[transition-state theory on r2SCAN+rVV10] amorphous SiO2 with 4.1 OH per nm², MoO2Cl2 adsorbed on a full inhibitor layer of benzotriazole (bound by benzotriazole + OH* → C6H4N3* + H2O; 2.1 per nm²), 1.45 nm² cell (remark: not checked against measurements; one patch of a glass that a learned potential made; the slab has a lower form; with estimated vibrations): kB T² d ln k_des/dT for molecular desorption at 400 °C = 1.12 eV, lg(A/s⁻¹) for desorption of the undissociated molecule, T = 400 °C = 17.3, log10 of the rate coefficient for molecular desorption in s⁻¹ at 250 °C = 6.5, log10 of the rate coefficient for molecular desorption in s⁻¹ at 400 °C = 8.9, log10 of the rate coefficient for molecular desorption in s⁻¹ at 550 °C = 10.4
[LAK on r2SCAN geometries] amorphous InGaZnO4, O atom (bonded to 3 Ga and 1 Zn; 3.23 Å from the defect) at interstitial H (charge -1; as a hydroxyl; nearest metals Ga at 2.5 Å, Zn at 2.7 Å, In at 3.0 Å, In at 3.2 Å and Zn at 3.6 Å) (remark: such values missed their lab check; a learned potential made the glass; metals trap two of the electrons, and in HSE06 such forms are almost never as stable as charge +1; includes a lasting rearrangement of the glass): ¹⁷O C_Q = 2.21 MHz
[r2SCAN meta-GGA] 4H-silicon carbide, H interstitial, total spin moment of 1 μB in the 0 charge state and 0 μB in the -1 charge state, with a metastable structure in the -1 charge state (remark: one charge is never the lowest (negative U); such values missed their lab check): relaxation energy in charge state 0, from the equilibrium geometry of charge state -1 = 0.55 eV, Huang–Rhys factor on the q = 0 potential energy surface, starting from the q = -1 structure = 8.5, effective harmonic phonon energy of the q = 0 potential energy curve in the 0/-1 configuration coordinate diagram = 60 meV, relaxation energy in charge state -1, from the equilibrium geometry of charge state 0 = 0.61 eV, Huang–Rhys factor on the q = -1 potential energy surface, starting from the q = 0 structure = 8.7, effective harmonic phonon energy of the q = -1 potential energy curve in the 0/-1 configuration coordinate diagram = 66 meV
[B2GP-PLYP-D3(BJ)//ωB97X-D3(BJ)] gas-phase dissociative ionization e⁻ + ZnEt(OMe) → ZnEt + OCH3⁺ (rearranged) + 2 e⁻ (remark: not checked against measurements): thermochemical reaction threshold ΔE(0 K) = 10.84 eV
[r2SCAN meta-GGA] zinc blende GeSi, B interstitial (remark: the guest may have taken a host atom's site; this charge state isn't settled): d_min(B–Si), q = +1 = 2.06 angstrom
[PBEsol ΔSCF on r2SCAN+rVV10 geometries] α-Al2O3 (0001) (hydroxylated, bridging OH: 15.3 nm⁻²), F atom (in F5Mo; bonded to Mo) of the adsorbed product of the step O-H* + MoF6 → O-MoF5* + HF, θ = 0.73 nm⁻² (remark: not checked against measurements; the product may have lower forms; less sure, as electrons probably drifted into a level that the hole pulls down; a charge-transfer final state, so the main line may lie higher): F 1s core-electron binding energy shift (ΔCEBE) relative to F bound to Mo in an isolated MoF6 molecule = -4.44 eV
[ωB97M-V//PBE0-D3(BJ)] the gas-phase reaction Si(OEt)4 → Si(OH)(OEt)3 + C2H4 (remark: not checked against measurements): reaction enthalpy at 298 K = 58.5 kJ/mol, ΔG (298 K, 1 bar) = 5 kJ/mol, ΔG (500 K, 1 bar) = -33 kJ/mol, ΔG (700 K, 1 bar) = -72 kJ/mol
[one-shot HSE06 on r2SCAN+rVV10 orbitals and geometries] nonpolar o-phase (Pbcn) ZrO2 (100) film with 6 layers of metal ions and vacuum on both sides, pristine surface, indexed using lattice parameters 5.0, 5.6 and 5.2 Å (remark: not checked against measurements): bulk energy of the parent phase with respect to monoclinic P21/c bulk = 108.6 meV per cation
[ωB97M-V//ωB97X-D3(BJ)] gas-phase ion-pair formation e⁻ + HiPr-fmd → (CH3)2CHNCHNH⁻ + iPr⁺ + e⁻, parent molecule: N,N'-diisopropylformamidine (remark: not checked against measurements): thermochemical reaction threshold ΔE(0 K) = 8.77 eV
[r2SCAN+rVV10] one tungsten atom on free-standing monolayer 1H-MoSe2 with a vacancy of one molybdenum and all its six selenium neighbours, at the energy maximum along the penetration reaction coordinate: vertical distance from the sheet midplane = 0.44 angstrom, net atomic charge of W from Bader analysis = 0.74 e, Hirshfeld moment on W = 0.01 μB, total spin magnetic moment = 0 μB, shortest W-Se distance = 2.50 angstrom, shortest W-Mo distance = 2.70 angstrom
[LAK with a full core hole on r2SCAN geometries] amorphous In-Ga oxide (In:Ga = 3:1), O atom (neighbours In at 2.05 Å (which has 5 O), In at 2.11 Å (6 O), In at 2.15 Å (6 O)), defect-free, quenched sample 1, 1 eV broadening, energy scale calibrated to ZnO's measured peak (remark: not checked against measurements; a learned potential made the glass): oxygen K-edge photoabsorption cross section at peak 1 of 4 = 1.35 Mb, O K-edge XAS peak cross-section (peak 2 of 4) = 0.54 Mb, O K-edge XANES peak cross-section (peak 3 of 4) = 0.51 Mb, peak absorption cross section σ_peak at the oxygen K edge (4th peak out of 4) = 0.44 Mb
[rev-vdW-DF2] an adlayer of (CH3)3CN on N-terminated ε-TaN(10-11), 1.96 nm² cell (remark: not checked against measurements): mean formation energy per adsorbate at 0.5 per nm², referenced to CH4(g), NH3(g) and H2(g) = 0.56 eV, mean formation energy per adsorbate at 1.0 per nm², referenced to CH4(g), NH3(g) and H2(g) = 0.53 eV, mean formation energy per adsorbate at 1.5 per nm², referenced to CH4(g), NH3(g) and H2(g) = 0.53 eV, mean formation energy per adsorbate at 2.0 per nm², referenced to CH4(g), NH3(g) and H2(g) = 0.54 eV, mean formation energy per adsorbate at 2.6 per nm², referenced to CH4(g), NH3(g) and H2(g) = 0.62 eV, mean formation energy per adsorbate at 3.1 per nm², referenced to CH4(g), NH3(g) and H2(g) = 0.73 eV
[r2SCAN meta-GGA] a-InGaZnO (In:Ga:Zn = 5:1:3), O atom (bonded to 3 In; to 3 In and 1 Zn without the defect; 2.15 Å from the defect) at interstitial H (charge -1; as a hydroxyl; nearest metals Zn at 2.6 Å, In at 2.6 Å, Zn at 3.0 Å, In at 3.0 Å and In at 3.2 Å) (remark: not checked against measurements; a learned potential made the glass; it may ionize in a larger cell; metals trap two of the electrons, and in HSE06 such forms are almost never as stable as charge +1; includes a lasting rearrangement of the glass; without the cell's charged background, about 0.2 eV higher per unit of positive charge; with the core hole its sign may differ): initial-state O 1s core-level binding energy shift relative to the O average in the defect-free film = -0.50 eV, initial-state O 1s core-level binding energy shift relative to the same atom in the defect-free structure = -0.28 eV
[transition-state theory on r2SCAN+rVV10] bare Ru(0001) surface, reaction CCTBA → Co2(CO)6* + C6H10* (CCTBA = dicobalt hexacarbonyl tert-butylacetylene), 1.01 nm² slab cell, gas phase at 10 Pa (remark: this method missed its lab check on sticking probabilities; a higher saddle may lie on the way; crowded by its periodic images; the adsorbed molecule has a nearly broken bond; the saddle covers only part of the step; the saddle may be that of another motion; with estimated vibrations): log₁₀ of the Arrhenius prefactor for the surface reaction starting from the adsorbed state, in s⁻¹, at 250 °C = 12.9, log k (base 10, k in s⁻¹) for the surface reaction from the adsorbed state at 250 °C = 8.0
[DD-r2SCAN] monoclinic HfO2 [P21/c], Ni on Hf's site, net spin 2 μB at charge -2 and 1 μB at charge -3 (remark: the carrier changes its orbital on the way; one vibration describes it poorly; such barriers missed their lab check, and real ones can be far lower): classical e⁻ capture barrier (CCD curve crossing, q_initial = -2) = 0.38 eV
[r2SCAN on PBEsol geometries] rhodium (Rh) [Fm-3m, #225], substitutional In on the Rh site at the 1/2⟨110⟩ edge dislocation, Burgers vector b = 1/2⟨110⟩, ξ = ⟨112⟩, glide on (111), linear defect density of 1 per 9.3 Å (remark: this method missed its lab check in other metals): binding energy to the dislocation (positive = attractive) = 0.69 eV